Within DFT (r2SCAN), CdAgRbS2 (P2/c) is found to have a mean distance from the Rb site to its 6 nearest neighbours of 3.613 Å.